Simulation summary

When Rh2Pt7B (space group R3m) is calculated with r2SCAN, the ΔHf is -0.10 eV per atom.
When SiOBr2 (space group P-4) is calculated with r2SCAN, the ΔHf is -1.67 eV per atom.
We ran r2SCAN on NaHfI5 (space group C2/m) and found that its ΔHf is -1.17 eV per atom.
We ran r2SCAN on BaPt4Ga (space group Cmmm) and found that its ΔHf is -0.72 eV per atom.